Calculated properties

r²SCAN + spin-orbit coupling predicts that Cs2Cd2SeS2 (space group C2/m) has a SOC-corrected r2SCAN band gap of 1.41 eV.
r²SCAN + spin-orbit coupling predicts that Tutton salt Tl2Mg(SO4)2·6H2O has a SOC-corrected r2SCAN band gap of 4.85 eV.
r²SCAN + spin-orbit coupling gives F12 Ge5 (space group #14) a SOC-corrected r2SCAN band gap of 4.98 eV.
r²SCAN + spin-orbit coupling predicts that Hf1 O7 Si2 Sr1 (space group #14) has a SOC-corrected r2SCAN band gap of 5.77 eV.